Calculated properties

Crystal  Case  Method  Remark  Binding energy Eb of the gallium 2p3/2 level with respect to the vacuum level of the surface without adsorbates (calibrated to one measured line) [eV]
bare β-Ga2O3(010)  surface Ga atom (bonded to 3 O, and to I of the adsorbate; 0.2 Å above the adsorbate-free surface's top heavy atom) beside reacted SiH2I2 (split into SiH2 (on O) and 2 × I (on Ga)), coverage 0.73 per nm²  PBEsol ΔSCF on r2SCAN+rVV10 geometries  its lab check passed, but had no case like this; the surface is metastable, as it has a lower form; its calibration, in a metal, may not carry over; other products may be lower  1122.68